At the DFT (r2SCAN) level, Zr on the Pt site in rhombohedral PtTe in R-3m (1/14 substitution) shows an electronic density of states near the Fermi level (within about 0.4 eV) of 0.459 states/eV per atom.
According to hybrid DFT (HSE06), In4TeS3 in Pm (remark: doubtful: it includes the strain energy of another functional's geometry) has a mixing enthalpy with respect to Pnnm InS and Pnnm InTe of 16.99 meV atom⁻¹.